Calculations on Cu₂Cd Laves phase (No. 194) with TASK (remark: not checked against measurements) yield a spin-summed Fermi surface area of 32.2 Å⁻², a vF (Fermi-surface average) of 10.2 ×10⁵ m/s and a density of states at the Fermi level of 0.315 states/(eV atom).
With r²SCAN+rVV10, we obtain for o-ZrO₂ (Pca2₁, polar) with 3.12% of O sites vacant and uncompensated ((111)-oriented film, +2% biaxial strain, Zr₃₂O₆₂ supercell) (remark: not checked against measurements) an εr^S (static, mean) of 27.5, a static dielectric constant normal to the film at fixed strain of 26.3, an ε∞ (mean) of 5.51, an ε11^S (static, a = long axis) of 22.8, a low-frequency dielectric constant along [010], clamped cell of 29.2 and an εc at fixed strain (static, polar axis) of 30.4.
Calculations on a hafnium dopant on an aluminum site (Hf_Al) in CuAu-ordered Ga₀.₅Al₀.₅As (atomically ordered alloy, each species in equilibrium with its pure elemental phase) with rev-vdW-DF2 with HSE06 band edges (remark: not checked against measurements) yield a defect formation energy with EF halfway between the VBM and CBM of 1.18 eV and a thermodynamically stable charge state at EF = E_VBM + Eg/2 of 1 e.
With HSE06 (partly with r²SCAN force constants) + T-matrix and Boltzmann transport, we obtain for a molybdenum dopant on a zinc site (Mo_Zn) in wurtzite ZnO (No. 186) (defect charge +4, concentration 1e20 cm⁻³, carrier-phonon scattering not included) (remark: the same calculation in r2SCAN missed its lab check on dopants that give free carriers; the defect's scattering is probably a little low; the change in the bonds probably reaches beyond the atoms calculated; the longest shear waves are probably too slow; rough, as an atom is too loosely held to be harmonic) an average phonon-defect scattering rate at 0.5 THz of 0.43 ns⁻¹ and an average phonon-defect scattering rate at 1 THz of 6.9 ns⁻¹.
With r²SCAN, we obtain for a free-standing 1.11 nm thick (111) film of Ir (Fm-3m) (5 atomic layers, with 7.8 F atoms/nm² adsorbed in an ordered layer on the top face, 300 K, current along [10-1]) (remark: not checked against measurements) a ballistic conductance per unit width at E − EF = -0.2 eV of 21.2 G₀/nm, a ballistic conductance per unit width at E − EF = -0.1 eV of 21.6 G₀/nm, a ballistic conductance per unit width at E − EF = +0.1 eV of 19.9 G₀/nm and a ballistic conductance per unit width at E − EF = +0.2 eV of 20.0 G₀/nm.
Calculations on the band of the umbrella of SiH3 bonded to Ge (mixed with the umbrella of SiH3 bonded to Si; one mode per cell) at the reacting site after the step Si2H6(g) → SiH3* + SiH3* (at the two atoms of one dimer (bare Si and bare Ge)) on Si(001)-(2×1):H surface (termination intact outside the sites involved) (2.4 nm² surface cell) with PBEsol (remark: not checked against measurements; the product may have lower forms; rough, from few k-points) yield an in-plane IR intensity per cell (x + y) of 270 km/mol.
With r²SCAN+rVV10, we obtain for one Pd atom on substrate-free monolayer 1H-MoS₂ with one vacant Mo site (at the site with the largest binding energy) an atom-to-midplane distance of the sheet of 0.18 Å, a net Bader charge of Pd of 0.37 e, a Hirshfeld-partitioned spin magnetization on Pd of 0.00 μB, a total magnetisation of 0 μB, a nearest-neighbour Pd–S distance of 2.32 Å and a nearest-neighbour Pd–Mo distance of 2.80 Å.
Calculations on the gas-phase reaction TeMe(SiH3) → TeMe + SiH3 with ωB97M-V//PBE0-D3(BJ) (remark: spin-orbit coupling is treated only roughly) yield a bond strength as the dissociation enthalpy at T = 298 K of 252.8 kJ mol⁻¹, a ΔrG (298 K, 1 bar) of 211 kJ mol⁻¹, a ΔrG (500 K, 1 bar) of 181 kJ mol⁻¹ and a ΔrG (700 K, 1 bar) of 151 kJ mol⁻¹.
Calculations on a Si dangling bond (three O back bonds) near the SiO₂/Si(001) interface (model 3) (3.6 Å into the amorphous SiO2 from interface 2, total charge 0, reaction: Si-H + HF → Si-F + H2) with r²SCAN + transition-state theory with a kT/h prefactor (remark: one path at one site in one model; more than one step, with one saddle converged; not checked against measurements) yield a common logarithm of the forward rate coefficient in s⁻¹, with zero-point correction, at 125 °C of -5.8, a common logarithm of the forward rate coefficient in s⁻¹, with zero-point correction, at 400 °C of 2.1, a decadic logarithm of the ZPVE-corrected rate constant of the reverse reaction in s⁻¹ at 125 °C of -20.2 and a decadic logarithm of the ZPVE-corrected rate constant of the reverse reaction in s⁻¹ at 400 °C of -6.4.
With r²SCAN+rVV10, we obtain for a free-standing (-111) film of 6 cation layers cut from monoclinic (P21/c) ZrO2 (bare, doped with 1 La for Zr and 1 interstitial H per 44 Å² cell, dopants in the second cation layer) (remark: this method missed its lab check) a segregation energy, E(La at site) − E(La at slab centre) of -0.074 eV per La.
With r²SCAN on r²SCAN+rVV10 geometries, we obtain for the adsorbed product of the step N-Hf(C5H5)(NMe2)2* + NH3 → N-Hf(C5H5)(NH2)(NMe2)* + HNMe2 (earlier: HfCp(NMe2)3 binds at N-H and loses NMe2 as HNMe2) on NH₂- and NH-covered beta-phase Si₃N₄(0001) (6.0 and 6.0 per nm², respectively) (coverage 0.67 × 10¹⁴ cm⁻²) (remark: the product may have lower forms) a ΔE_vac (adsorbate-covered minus adsorbate-free surface) of 0.21 eV.
With RPBE on rescaled r²SCAN geometries, we obtain for a substrate-free layer, 1.88 nm thick, parallel to the (110) plane of Nb (No. 229) (8 atomic layers thick, [11̄1̄] transport direction, T = 300 K) (remark: not checked against measurements) a ballistic conductance per unit width at E − EF = -0.2 eV of 36.2 G₀/nm, a ballistic conductance per unit width at E − EF = -0.1 eV of 34.0 G₀/nm, a ballistic conductance per unit width at E − EF = +0.1 eV of 32.7 G₀/nm and a ballistic conductance per unit width at E − EF = +0.2 eV of 30.8 G₀/nm.
With r²SCAN, we obtain for Mn replacing Si at the Σ11 (113)[11̄0] STGB in fluorite-structure CoSi₂ (site of lowest segregation energy, one solute atom per 0.94 nm²) a smallest Mn-Co spacing around the Mn solute of 2.47 Å, a smallest Mn-Si spacing around the Mn solute of 2.50 Å, a Hirshfeld magnetic moment of the Mn solute of 3.63 μB and a Voronoi volume VV of solute Mn of 14.6 Å^3.
Calculations on the reaction CH2F2* → CHF2* + H* on Rh(111) with harmonic transition-state theory on RPBE//rev-vdW-DF2 yield a log10 of the reverse rate coefficient in s⁻¹ per surface site at 300 °C, for unit coverages of the reacting species of 5.8 and a base-10 logarithm of the reactive sticking coefficient at 300 °C of -11.0.
Calculations on mercury replacing zinc at the intrinsic stacking fault on the (111) plane in ZnSe (No. 216) (in the q = 0 charge state) with PBEsol on r²SCAN geometries (remark: not checked against measurements) yield a segregation energy at the site closest to the fault plane (negative = bound) of -0.010 eV.
With HSE06 on r²SCAN geometries, we obtain for an O atom (bonded to 2 Ga and 2 Zn; 3.71 Å from the defect) at an O vacancy (charge +2; the missing O was bonded to 4 Zn; nearest metals Zn at 2.2 Å, Zn at 2.6 Å, Zn at 3.0 Å, Ga at 3.1 Å and Zn at 3.2 Å) in amorphous Ga-Zn oxide (Ga:Zn = 1:2) (remark: such values missed their lab check; a learned potential made the glass) a C_Q(¹⁷O) of 2.17 MHz.
With HISS, we obtain for an O vacancy with added N near the interface of amorphous Al2O3 on amorphous InGa3Zn2O8 (2.6 Å into the amorphous InGa3Zn2O8 from interface 1) (remark: one site in one model; the glass itself may hold the carrier; the same calculation in HSE06 missed its lab check) a +1/-1 CTL referenced to the VBM of amorphous InGa₃Zn₂O₈ of 2.99 eV.
With r²SCAN, we obtain for the Al-terminated θ-CuAl2(110) / 11 atomic planes of Ta-terminated rock-salt TaN(111) / Al-terminated θ-CuAl2(110) junction (bottom layer first, near-coincidence cell with 3, 7 and 3 surface unit cells, strain no more than 2.1%, twist angles between neighbouring crystals' close-packed directions θ1 = 17°, θ2 = 17°) (remark: this method missed its lab check; an idealized interface; a lower structure may exist) an adhesion work between TaN and the top CuAl₂ of 3.63 J/m^2.
With LDA, we obtain for GaN:Hf with compensating cation vacancies, layered hexagonal with the layers fixed flat, cation-site fractions 6.25% Hf and 2.08% vacant (stress-free, Ga₄₄Hf₃N₄₈ SQS supercell, one configuration) (remark: not checked against measurements) a lattice parameter a of 3.299 Å and a c of 4.693 Å.
With B2GP-PLYP-D3(BJ)//ωB97X-D3(BJ), we obtain for the gas-phase ion-pair dissociation e⁻ + RuF₂(CO) → RuF(CO)⁺ + F⁻ + e⁻ (remark: not checked against measurements; a ground state's spin is unsure) a 0 K thermochemical limit for the reaction of 9.64 eV.
Calculations on the reaction O-H* + MoF6 → O-MoF5* + HF on model native oxide of Mo: a-MoO₃, 4.1 OH nm⁻² (surface cell area 1.46 nm²) with optB88-vdW//r²SCAN+rVV10 (remark: r2SCAN+rVV10 missed its lab check on barriers; a higher saddle may lie on the way; an unconfirmed saddle; one patch of a glass that a learned potential made) yield an Ea from the adsorbed state of 1.10 eV and an energy of the transition state with respect to the separated reactants of 0.76 eV.
With HISS, we obtain for H interstitial in amorphous InGaZnO₄ (cooling rate 3 K/ps) (site-averaged value) (remark: a learned potential made the glass; leaves out levels buried in the valence band, so may be too shallow) an EKS − E_CBM for the occupied H level, q = -1 of -2.74 eV.
Calculations on TiCl4 adsorbed on a full inhibitor layer of aniline (bound by aniline + OH* → C6H6N* + H2O; 2.7 per nm²) on amorphous TiO2 with 4.1 OH per nm² (1.46 nm² cell, gas at 10 Pa) with transition-state theory on rev-vdW-DF2//r²SCAN+rVV10 (remark: not checked against measurements; one patch of a glass that a learned potential made; with estimated vibrations) yield a log10 θeq of the intact molecule at 250 °C, neglecting reactions of 0.0.
Calculations on Sc-doped polar orthorhombic HfO₂ (Pca2₁) with Sc on 12.5% of cation sites and charge-compensating vacancies on 3.12% of O sites ((001)-oriented film at -2% biaxial strain, single Hf₂₈Sc₄O₆₂ special quasirandom structure) with r²SCAN+rVV10 yield a mean Born effective charge on Sc atoms of 3.94 e, a mean Born effective charge on Hf atoms of 5.15 e and a mean Born effective charge on O atoms of -2.58 e.
With RPBE + transition-state theory with r²SCAN vibrations, we obtain for the Si vacancy on Si-terminated fluorite NiSi2(311) (ideal cut, lowest-energy termination) (remark: the same calculation in r2SCAN missed its lab check on pure metals' adatoms; a lower form of the defect may exist; this ideal face wouldn't be stable in equilibrium) a log10 of the single-defect diffusivity transverse to [01̄1] in cm² s⁻¹ at 300 °C of -11.3.
With r²SCAN-D4//ωB97X-D3(BJ), we obtain for the gas-phase dissociative ionization e⁻ + Sc(SiMe3)Cl2 → ScCl2⁺ + SiMe3 + 2 e⁻ (remark: not checked against measurements) a 0 K thermochemical limit for the reaction of 9.11 eV.
With CCSD(T)//ωB97X-D3(BJ), we obtain for the gas-phase ion-pair formation e⁻ + AlH3(NEtMe2) → AlH3⁻ + NEtMe2⁺ + e⁻ (remark: not checked against measurements) a 0 K thermochemical limit for the reaction of 8.70 eV.
With r²SCAN+rVV10, we obtain for a free-standing (1̄01) slab of monoclinic (P21/c) HfO₂ with 8 cation layers (35 Å² surface cell, 1 NH₃ added to each of the top and bottom faces) (remark: not checked against measurements; sensitive to the arrangement of H) an avg. bond length of NH₃ bound to 1 cation (lower-E_vac face) of 2.35 Å, a mean QTAIM charge of NH₃ bonded to 1 cation at the surface with the lower vacuum energy level of 0.06 e, a mean bond length of oxygen with 2 cation neighbours on the face of lower vacuum level E_vac of 2.05 Å, a mean net Bader charge of O with 2 nearest-neighbor cations at the face with the lower E_vac of -1.30 e, a mean bond length of oxygen with 3 cation neighbours on the face of lower vacuum level E_vac of 2.10 Å and a mean net Bader charge of O with 3 nearest-neighbor cations at the face with the lower E_vac of -1.31 e.
Calculations on an O atom (bonded to 1 In, 1 Ga and 2 Zn; 3.73 Å from the defect) at an O vacancy (charge +2; the missing O was bonded to 2 In, 1 Ga and 1 Zn; nearest metals In at 1.9 Å, Zn at 2.0 Å, Ga at 2.4 Å, In at 2.6 Å and Zn at 3.2 Å) in amorphous oxide with a metal composition of In:Ga:Zn = 1:1:4 with r²SCAN (remark: not checked against measurements; a learned potential made the glass; without the cell's charged background, about 0.2 eV higher per unit of positive charge; with the core hole its sign may differ) yield an initial-state oxygen 1s core-electron binding energy minus its mean value in the film without defects of 0.34 eV and an initial-state O 1s core-level shift (CLS) from the same atom's binding energy in the pristine structure of -0.41 eV.
With r²SCAN, we obtain for silicon-doped Hf₀.₅Zr₀.₅O₂ in the polar Pca2_1 phase, Si on 6.25% of cation sites ((111)-oriented film at -1% epitaxial strain, biaxial, one Hf₁₅Zr₁₅Si₂O₆₄ special quasirandom structure, uniform switching through the Pbcm phase, oxygen ions passing through the cation planes) (remark: not checked against measurements) a polarisation switching barrier of 188.3 meV per formula unit, an energy offset of the reversed-polarization state from the starting state, without dopant migration of -3.7 meV per formula unit and a ½ΔP on switching, c-axis component of 82.6 μC/cm².
Calculations on the reaction Ti(N(CH3)2)(NH3)(Cp)* → Ti(HN(CH3)2)(NH2)(Cp)* on N/Ti-terminated TiN(100) with harmonic transition-state theory on r²SCAN+rVV10//rev-vdW-DF2 (remark: the same calculation in rev-vdW-DF2 missed its lab check on barriers; further bonds break past the saddle) yield a log₁₀ of the forward rate constant kf (s⁻¹) at 200 °C of 2.7, a log₁₀ of the forward rate constant kf (s⁻¹) at 300 °C of 4.3, a log₁₀ of the forward rate constant kf (s⁻¹) at 400 °C of 5.5 and a log10 of the reverse rate constant in s⁻¹ at 300 °C of 4.6.
Calculations on C in place of one Ti atom 1.8 Å below the Si-terminated C54-TiSi2(111) surface (axes a < b < c, C relaxes off the site) with RPBE on rescaled rev-vdW-DF2 geometries (remark: the same calculation in rev-vdW-DF2 missed its lab check on pure metals; the clean surface is partly reconstructed) yield a substitutional defect formation energy (μ_C from gaseous CH₄ minus 2 H₂, μ_Ti from bulk solid Ti) of 5.28 eV.